Compound & Case & Functional & Remark & Result \\
\hline
gaseous AlCl(OiPr) & name: chloro(isopropoxo)aluminium & ωB97M-V without VV10//ωB97X-D3(BJ) & not checked against measurements & isotropic static electronic polarizability 13.0 Å3 \\
CH$_3$CH(a) → CH$_3$(a) + CH(a) on the ruthenium (0001) surface & - & harmonic transition-state theory on RPBE//rev-vdW-DF2 & - & log₁₀ of the forward rate constant k$_f$ (s⁻¹) at 200 °C 2.2; log₁₀ of the forward rate constant k$_f$ (s⁻¹) at 300 °C 4.1; log₁₀ of the forward rate constant k$_f$ (s⁻¹) at 400 °C 5.5; 300 °C reverse rate constant per site at unit coverages, log10(k/s⁻¹) 1.4 \\